We ran r2SCAN on Ge2Sb2Te5(010) (Cm, No. 8) (6.0 Å film) and found that its nearest-neighbor distance averaged over all atoms is 2.759 angstrom, its geometric slab thickness excluding atomic radii is 3.440 angstrom and its closest atom–atom distance is 2.699 angstrom.
We ran PBEsol on an isolated sheet of MgSn2Ge3O6 and found that its nearest-neighbor distance averaged over all atoms is 2.053 angstrom, its thickness excluding van der Waals radii is 2.202 angstrom, its a-axis lattice constant is 5.245 angstrom, its lattice constant b is 15.66 angstrom, its mean separation ⟨d⟩ between tin and its 4 closest neighbors is 2.225 angstrom and its mean separation ⟨d⟩ between germanium and its 4 closest neighbors is 2.075 angstrom.
When AlB2-type TiB2(11-20) (P6/mmm, No. 191) (7.5 Å film) is calculated with PBEsol, the nearest-neighbor distance averaged over all atoms is 1.921 angstrom, the geometric slab thickness excluding atomic radii is 6.061 angstrom and the closest atom–atom distance is 1.695 angstrom.
When ZrTaN2(10-10) (P-3m1, No. 164) (10.4 Å film) is calculated with PBEsol, the nearest-neighbor distance averaged over all atoms is 2.170 angstrom, the geometric slab thickness excluding atomic radii is 8.998 angstrom and the closest atom–atom distance is 2.088 angstrom.
When an isolated sheet of MgGeBr6 (R3, No. 146) (1 layer) is calculated with PBE+D3(BJ), the nearest-neighbor distance averaged over all atoms is 2.535 angstrom, the thickness excluding van der Waals radii is 2.959 angstrom and the a-axis lattice constant is 6.527 angstrom.
We ran PBE on the (010) surface of FeCoB2 (P21/m) (4.5 Å film) and found that its nearest-neighbor distance averaged over all atoms is 1.940 angstrom, its geometric slab thickness excluding atomic radii is 2.969 angstrom and its closest atom–atom distance is 1.787 angstrom.
We ran PBEsol on 2H-CuScO2(11-20) (6.4 Å film) and found that its nearest-neighbor distance averaged over all atoms is 1.860 angstrom, its geometric slab thickness excluding atomic radii is 4.754 angstrom and its closest atom–atom distance is 1.809 angstrom.
When the (100) surface of FeB-type HfSi (Pnma) (3.4 Å film) is calculated with PBEsol, the nearest-neighbor distance averaged over all atoms is 2.531 angstrom, the geometric slab thickness excluding atomic radii is 1.929 angstrom and the closest atom–atom distance is 2.465 angstrom.
When a sheet of W2S3Se (Pmn21) (1 layer) is calculated with PBE+D3(BJ), the nearest-neighbor distance averaged over all atoms is 2.429 angstrom, the thickness excluding van der Waals radii is 3.311 angstrom, the a-axis lattice constant is 3.189 angstrom and the lattice constant b is 5.517 angstrom.
When the (001) surface of ZnWO4 (P2/c) (5.0 Å film) is calculated with PBE, the nearest-neighbor distance averaged over all atoms is 1.818 angstrom, the geometric slab thickness excluding atomic radii is 4.270 angstrom and the closest atom–atom distance is 1.797 angstrom.
We ran PBEsol on GaAlN2(11-20) (R3m, No. 160) (6.3 Å film) and found that its nearest-neighbor distance averaged over all atoms is 1.843 angstrom, its geometric slab thickness excluding atomic radii is 4.834 angstrom and its closest atom–atom distance is 1.793 angstrom.
When a film with its surfaces parallel to the (110) planes of LiAg (about 11 Å thick, with Mn for the outermost Li) is calculated with PBE, the nearest-neighbor distance averaged over all atoms is 2.736 angstrom, the thickness excluding van der Waals radii is 9.058 angstrom and the distance from a substituent to the closest unsubstituted atom of the slab is 2.749 angstrom.
When D019 Ni3Sn(0001) (10.6 Å film) is calculated with PBE, the nearest-neighbor distance averaged over all atoms is 2.553 angstrom, the geometric slab thickness excluding atomic radii is 8.859 angstrom and the closest atom–atom distance is 2.516 angstrom.
We ran PBE on a film with its surfaces parallel to the (10-10) planes of ZnS (about 10 Å thick, with Te for the outermost S) and found that its nearest-neighbor distance averaged over all atoms is 2.375 angstrom, its thickness excluding van der Waals radii is 9.174 angstrom and its distance from a substituent to the closest unsubstituted atom of the slab is 2.520 angstrom.
We ran PBE on the (110) surface of γ-TiAl (P4/mmm) (14.0 Å film) and found that its nearest-neighbor distance averaged over all atoms is 2.800 angstrom, its geometric slab thickness excluding atomic radii is 11.92 angstrom and its closest atom–atom distance is 2.782 angstrom.
When CsK4(010) (C2/m, No. 12) (14.7 Å film) is calculated with LDA, the nearest-neighbor distance averaged over all atoms is 4.374 angstrom, the geometric slab thickness excluding atomic radii is 11.98 angstrom and the closest atom–atom distance is 4.317 angstrom.
We ran LDA on the (100) surface of Ag2HgSiTe4 (I-42m) (6.2 Å film) and found that its nearest-neighbor distance averaged over all atoms is 2.550 angstrom, its geometric slab thickness excluding atomic radii is 6.346 angstrom and its closest atom–atom distance is 2.431 angstrom.
We ran rev-vdW-DF2 on an isolated sheet of 2H-MoTe2 (P63/mmc, No. 194) (2 layers) and found that its nearest-neighbor distance averaged over all atoms is 2.729 angstrom, its thickness excluding van der Waals radii is 10.66 angstrom and its average spacing between neighboring layers is 7.027 angstrom.
When an isolated sheet of HfZrSe4 (C2/m, No. 12) (3 layers) is calculated with PBE+D3(BJ), the nearest-neighbor distance averaged over all atoms is 2.673 angstrom, the thickness excluding van der Waals radii is 15.32 angstrom and the average spacing between neighboring layers is 6.068 angstrom.
We ran LDA on a film with its surfaces parallel to the (111) planes of Al3Co (about 11 Å thick, with In for the outermost Al) and found that its nearest-neighbor distance averaged over all atoms is 2.515 angstrom, its thickness excluding van der Waals radii is 9.549 angstrom and its distance from a substituent to the closest unsubstituted atom of the slab is 2.718 angstrom.
When the (001) surface of FeTi2S4 (C2/m) (10.1 Å film) is calculated with PBEsol, the nearest-neighbor distance averaged over all atoms is 2.269 angstrom, the geometric slab thickness excluding atomic radii is 9.554 angstrom and the closest atom–atom distance is 2.214 angstrom.
When an isolated sheet of CdFeBr4 (C2/m, No. 12) (1 layer) is calculated with rVV10, the nearest-neighbor distance averaged over all atoms is 2.692 angstrom, the thickness excluding van der Waals radii is 3.141 angstrom, the a-axis lattice constant is 3.875 angstrom and the lattice constant b is 6.865 angstrom.
We ran PBEsol on CuSe(110) (F-43m, No. 216) (9.6 Å film) and found that its nearest-neighbor distance averaged over all atoms is 2.322 angstrom, its geometric slab thickness excluding atomic radii is 7.820 angstrom and its closest atom–atom distance is 2.309 angstrom.
We ran PBEsol on α-NiS(11-20) (6.8 Å film) and found that its nearest-neighbor distance averaged over all atoms is 2.206 angstrom, its geometric slab thickness excluding atomic radii is 6.471 angstrom and its closest atom–atom distance is 2.206 angstrom.
When fluorite-type Al2Au(111) (17.3 Å film) is calculated with PBEsol, the nearest-neighbor distance averaged over all atoms is 2.585 angstrom, the geometric slab thickness excluding atomic radii is 15.37 angstrom and the closest atom–atom distance is 2.556 angstrom.
We ran PBE on TiSe(001) (Pnma, No. 62) (15.7 Å film) and found that its nearest-neighbor distance averaged over all atoms is 2.542 angstrom, its geometric slab thickness excluding atomic radii is 14.95 angstrom and its closest atom–atom distance is 2.502 angstrom.
We ran PBEsol on PdNiGe2(010) (Pmc21, No. 26) (6.0 Å film) and found that its nearest-neighbor distance averaged over all atoms is 2.410 angstrom, its geometric slab thickness excluding atomic radii is 4.743 angstrom and its closest atom–atom distance is 2.396 angstrom.
We ran PBEsol on TaNSe(001) (P21/c, No. 14) (11.2 Å film) and found that its nearest-neighbor distance averaged over all atoms is 2.166 angstrom, its geometric slab thickness excluding atomic radii is 12.32 angstrom and its closest atom–atom distance is 1.872 angstrom.
We ran PBEsol on BaCa2F6(10-10) (P-3m1, No. 164) (3.5 Å film) and found that its nearest-neighbor distance averaged over all atoms is 2.226 angstrom, its geometric slab thickness excluding atomic radii is 2.642 angstrom and its closest atom–atom distance is 2.123 angstrom.
We ran PBEsol on CrB-type CaSi(001) (5.8 Å film) and found that its nearest-neighbor distance averaged over all atoms is 2.720 angstrom, its geometric slab thickness excluding atomic radii is 4.123 angstrom and its closest atom–atom distance is 2.362 angstrom.
We ran PBEsol on Pb3SSeTe(100) (I4mm, No. 107) (6.5 Å film) and found that its nearest-neighbor distance averaged over all atoms is 2.784 angstrom, its geometric slab thickness excluding atomic radii is 4.601 angstrom and its closest atom–atom distance is 2.534 angstrom.
We ran r2SCAN on Ga5P2As3(100) (Imm2, No. 44) (7.9 Å film) and found that its nearest-neighbor distance averaged over all atoms is 2.366 angstrom, its geometric slab thickness excluding atomic radii is 6.532 angstrom and its closest atom–atom distance is 2.320 angstrom.